Calculated properties

When one Ar atom in amorphous SiOₓ with x = 1.5 (modelled as Si44O66) (at one cell's bottleneck, in a ring of 8 Si and 7 O atoms, centred 2.11 Å from the nearest atom of the undisturbed glass, closest contact Ar to O 2.58 Å, at the transition state) is calculated with r2SCAN+rVV10 (remark: the glass is a bond-switching model), the net charge on the Ar atom by Bader partitioning is -0.01 e, the largest single-atom displacement of the glass network is 0.55 Å and the distortion energy of the glass matrix is 0.56 eV.
We ran DFT-r2SCAN on an additional Ar atom in a-Ti35Al15N50 (in one cell, at the highest saddle of the easiest endless path, with nearby atoms Ti 2.20, Al 2.32, Ti 2.33, N 2.41 Å away) (remark: a learned potential made the glass) and found that its Bader charge QB of argon is -0.15 e, its approximate volume change per added Ar atom is 33.9 Å³, its shift in the cell's net magnetic moment on Ar addition is -0.58 Bohr magnetons and its greatest distance moved by a host atom (one of the nitrogen atoms) is 1.96 Å.